compound; space group; theory; remark; mixing energy relative to MgC2 and CaC2 in the P42/mnm structure [meV/atom]
orthorhombic Ca5Mg3C16; Fmmm; r2SCAN0; doubtful: it includes the strain energy of another functional's geometry; 17.28